When Cu2SnGeO4 (P-3m1) is calculated with DFT-PBE, the energy of formation is -0.83 eV per atom.

When a 2D form of ZrS2 (zirconium sulfide) (+2% in-plane biaxial strain) is calculated with PBE0@PBE, the ionization potential is 7.40 eV.

When trigonal MgZn2O3 (magnesium zinc oxide) (No. 156) is calculated with MACE-MPA-0 (machine-learned potential), the bulk modulus is 125 GPa.

We ran optB88-vdW on monoclinic TiWO5 (titanium tungsten oxide) (No. 6) ((001) biaxial strain, ε = -2%) and found that its hole mass (harmonic mean over directions) is 1.830 m_e.